First-principles data

CaY2Pt2Au in I4mm, No. 107; hybrid DFT (HSE06); formation energy: -1.09 eV/atom
Ge2SSe3 in Pmn21; rVV10; formation energy: -0.12 eV/atom
Ta3Ru4Cu in Pmmm, No. 47; r²SCAN+SOC; formation energy: -0.36 eV/atom
Fe2Ga3 in P-3m1; PET-OMat-S (machine-learned potential); formation energy: -0.12 eV/atom